wurtzite zinc(II) oxide, aluminum substitutional on zinc neighboring a copper substitutional on zinc
functional: r²SCAN
binding energy (positive = bound) for Al_Zn⁺¹ + Cu_Zn⁰ ⇌ (Al_Zn–Cu_Zn)⁺¹: 0.12 eV

4H-carborundum, nitrogen interstitial neighboring an oxygen interstitial
functional: r²SCAN
remark: N_i–O_i can rearrange into a lower defect; the host may rearrange around N_i–O_i(+1); N_i can rearrange into a lower defect
binding energy (positive = bound) for N_i⁺¹ + O_i⁰ ⇌ (N_i–O_i)⁺¹: 1.94 eV